r²SCAN+rVV10 run on RaB2PbO6 (R-3, rhombohedral), Si substituting for B, on 1 of 8 sublattice sites finished: net spin moment of the cell = 1 μB, largest spin moment on one atom = 0.162 μB
DFT-r2SCAN run on Ag2CdSiSe4 (I-42m, tetragonal), Cu substituting for Cd, on 1 of 4 sublattice sites (remark: doubtful: the moment doesn't fit the electron count, so bands are partly filled on this k-mesh) finished: net spin moment of the cell = 0.666 μB, largest spin moment on one atom = 0.161 μB
DFT-PBEsol run on WAlO4 (C2/m, monoclinic), Zn substituting for Al, with 16.7% zinc finished: net spin moment of the cell = 1 μB, largest spin moment on one atom = 0.226 μB
optB88-vdW run on alpha-divanadium pentoxide (Pmmn, orthorhombic), Na substituting for vanadium, on 1 of 8 sublattice sites finished: net spin moment of the cell = 2.001 μB, largest spin moment on one atom = 0.815 μB